Computed values

amorphous oxide of In and Ga in the atomic ratio 1:2, O atom (bonded to 2 In and 1 Ga; 3.26 Å from the defect) at an O vacancy holding one H (charge +1; as H on metal; the missing O was bonded to 1 In and 2 Ga; nearest metals Ga at 1.9 Å, In at 2.3 Å, Ga at 2.5 Å, Ga at 2.8 Å and Ga at 3.5 Å) by r²SCAN (remark: not checked against measurements; a learned potential made the glass; without the cell's charged background, about 0.2 eV higher per unit of positive charge; with the core hole its sign may differ) → initial-state oxygen 1s core-electron binding energy minus its mean value in the film without defects -0.37 eV, O 1s binding energy shift without final-state effects, relative to the same atom in the absence of the defect 0.11 eV